Calculated properties

| crystal | symmetry | case | functional | remark | result |
|---|---|---|---|---|---|
| MnGe2SSe2 | Imm2 | - | PBEsol | - | volume 19.8 Å³/atom |
| Mn2TiS4 | Cm | +0.8% biaxial strain in the (001) plane | PET-OMat-S (machine-learned potential) | - | energy relative to the unstrained cell 0.522 meV/atom; mean in-plane stress, positive in tension 0.638 GPa |
| Fe3WSi2 | P4/mmm | under 3 GPa pressure | r2SCAN | - | lattice constant a 2.709 Å; lattice constant c 8.959 Å; density 10.29 g/cm³; mean distance to the nearest neighbour 2.376 Å; shortest distance from W to its first shell of neighbours 2.620 Å; longest distance from W to its first shell of neighbours 2.709 Å |
| VZr2SSe5 | P3m1 | - | rev-vdW-DF2 | - | density of states within about 0.2 eV of the Fermi level 0.403 states/eV per atom; spin polarisation near the Fermi level 66.38 %; largest spin moment on one atom 1.276 μB |
| ZnN6 | C2 | +0.8% biaxial strain parallel to (010) | PBEsol | - | hole mass (harmonic mean over directions) 1.802 m_e; energy relative to the unstrained cell 0.007 meV/atom; mean in-plane stress, positive in tension 0.230 GPa |
| GaB3N2P2 | Pm | - | PET-MAD-S 1.6 (machine-learned potential) | - | bulk modulus 133 GPa |
| MgHgSe2 | R3m | - | PBEsol | doubtful: the gap is so narrow that the bands may be inverted | electron effective mass 0.03 m_e |
| layered NbLiO2 | - | -1.5% axial strain in the [1-100] direction | rSCAN | - | computed smallest direct gap 1.766 eV |
| Al2Mg2Se5 | P-3m1 | under 2 GPa pressure | r²SCAN+D3(BJ) | - | volume 22.0 Å³/atom |
| In5CuNi2 | Imm2 | under 12 GPa pressure | WC | - | density of states within about 0.2 eV of the Fermi level 0.384 states/eV per atom |
| Be4Cd2Se3Te3 | P3m1 | - | SG4 | - | formation energy -0.38 eV/atom |
| BaNaBiTe3 | P21/m | - | r2SCAN | - | density 5.823 g/cm³; mean distance to the nearest neighbour 3.115 Å; lattice constant a 8.672 Å; lattice constant b 4.726 Å; lattice constant c 11.16 Å; β of the conventional cell 110.3 ° |